Formula, Symmetry, Case, Functional, Remark, Result
InGaZnO4, -, "Si migration by the interstitial mechanism, ordered crystalline, charge +4", RPA+ on HSE06's orbitals, "In r2SCAN a form with the displaced host atom further from the guest, or the host further rearranged, lies up to 0.4 eV below the lowest compact form; this method missed its lab check", activation energy for migration along [0 1 0] 1.92 eV
rhombohedral lithium tantalate, -, "Clᵢ diffusion, 1+ charge state", RPA+ on HSE06's orbitals, this method missed its lab check, migration energy for three-dimensional diffusion 0.99 eV
Sc₂RuAu intermetallic, P4/mmm, "Scᵢ diffusion, path: the easiest", r2SCAN on a learned potential's paths, -, diffusion energy barrier 0.28 eV
rutile titanium dioxide, -, "Alᵢ diffusion, 3+ charge state", RPA+ on r2SCAN's orbitals, this method missed its lab check, activation energy for migration along [0 0 1] 0.32 eV